Computed values

When L12 Pt$_3$Zn is calculated with GGA-PBEsol (remark: doubtful), the Fermi-surface average of v$_F$ is 4.105 10⁵ m/s. We ran LDA on ordered Ga$_{0.5}$Al$_{0.5}$ [Aem2] (remark: doubtful) and found that its Fermi-surface average of v$_F$ is 7.017 10⁵ m/s.